We ran r2SCAN+rVV10 on PbLaBr5 (P21/m) and found that its per-atom electron population of the occupied Br(4p) states is 5.4 and its occupied Br 4p band centre relative to the VBM is -1.39 eV.
We ran r2SCAN+U on Ba2Sr6Cu5Co3O24 (P2) and found that its per-atom electron population of the occupied Ba(5p) states is 5.9, its mean energy of the filled barium 5p states measured from the Fermi level is -9.77 eV, its per-atom electron population of the occupied Cu(3d) states is 8.9, its mean energy of the filled copper 3d states measured from the Fermi level is -3.45 eV, its per-atom electron population of the occupied Co(3d) states is 6.7 and its mean energy of the filled cobalt 3d states measured from the Fermi level is -5.34 eV.
We ran r2SCAN on Ti5VPd4 (P4/mmm) and found that its per-atom electron population of the occupied Ti(3d) states is 2.8, its mean energy of the filled titanium 3d states measured from the Fermi level is -1.70 eV, its per-atom electron population of the occupied V(3d) states is 4.0, its mean energy of the filled vanadium 3d states measured from the Fermi level is -1.36 eV, its per-atom electron population of the occupied Pd(4d) states is 9.2 and its mean energy of the filled palladium 4d states measured from the Fermi level is -3.86 eV.
When MgRh2Ir (Imm2) is calculated with r2SCAN, the per-atom electron population of the occupied Rh(4d) states is 8.3, the mean energy of the filled rhodium 4d states measured from the Fermi level is -2.85 eV, the per-atom electron population of the occupied Ir(5d) states is 8.1 and the mean energy of the filled iridium 5d states measured from the Fermi level is -3.17 eV.